gaseous MoHCl3⁻, quartet, anion of: trichlorohydridomolybdenum by ωB97X-D3(BJ) → Hirshfeld Nα − Nβ for each Cl atom 0.14
gaseous TaCl2Br3⁺, doublet, rearranged, cation of: tribromodichlorotantalum by ωB97X-D3(BJ) → Hirshfeld Nα − Nβ for each Cl atom 0.00, least positive Hirshfeld spin population of any bromine atom 0.00, maximum Hirshfeld Nα − Nβ on one Br atom 0.50
gaseous MoCl2(CO)3⁻, doublet, anion of: tricarbonyldichloromolybdenum by ωB97X-D3(BJ) → Hirshfeld Nα − Nβ for each Cl atom 0.07, minimum Hirshfeld spin population on a single CO ligand 0.04, highest integrated spin density on one carbonyl ligand (Hirshfeld partitioning) 0.16